Crystal & Space group & System & Functional & Remark & ¹⁷O principal hyperfine coupling constant (smallest in magnitude) [MHz] & Principal component of A(¹⁷O) with the second-largest magnitude [MHz] & ¹⁷O A-tensor eigenvalue of largest magnitude [MHz] & Core correction A$_{1c}$ to the ¹⁷O Fermi-contact hyperfine coupling [MHz] \\
\hline
corundum (Al$_2$O$_3$) & - & calcium-zirconium pair (Ca$_{\mathrm{Al}}$–Zr$_{\mathrm{Al}}$), charge +1, spin 1/2, about C1 symmetry, nucleus: O with 4 Al at 1.87 to 2.19 Å and 1 O at 2.12 Å, with the most spin & HSE06 hybrid DFT & - & 21.3 & 21.5 & -221 & 68.1 \\
beta-Ga$_2$O$_3$ & C2/m, no. 12 & selenium dopant on an oxygen site, charge +3, spin 1/2, on the O site with 3 Ga at a mean 1.91 Å, about C1 symmetry, nucleus: O with 3 Ga at 1.81 to 1.94 Å, 2.98 Å from the atom with the most spin & HSE06 hybrid DFT & this charge is never the stable one & -3.49 & -3.66 & -20.9 & 4.58 \\
HfO$_2$ & Pca2$_1$, no. 29 & fluorine-fluorine pair (F$_{\mathrm{O}}$–F$_{\mathrm{O}}$), charge +1, spin 1/2, on the O site with 3 Hf at a mean 2.10 Å and the O site with 3 Hf at a mean 2.10 Å, about C1 symmetry, nucleus: O with 4 Hf at 2.12 to 2.22 Å, 2.12 Å from the atom with the most spin & HSE06 hybrid DFT & this charge is never the stable one; the electron may be partly the host's own & -2.11 & -2.86 & -25.8 & 5.05 \\
cubic Y2O3 & Ia-3 & Ge on Y's site next to interstitial H, charge +1, spin 1/2, on the Y site with 6 O at a mean 2.28 Å, about C1 symmetry, nucleus: O with 1 H at 0.98 Å and 3 Y at 2.25 to 2.38 Å, 3.07 Å from the atom with the most spin & HSE06 hybrid DFT & this charge is never the stable one & -23.7 & -23.9 & -56.4 & 8.40 \\
ZrHfO$_4$ & Pc, no. 7 & manganese dopant on a hafnium site, polar orthorhombic phase, Hf and Zr in alternate (001) planes, charge -1, spin 2, about C1 symmetry, nucleus: O with 1 Mn at 1.93 Å, 1 Hf at 2.14 Å and 1 Zr at 2.19 Å, 1.93 Å from the atom with the most spin & HSE06 hybrid DFT & - & -0.58 & -2.29 & 5.65 & -0.46 \\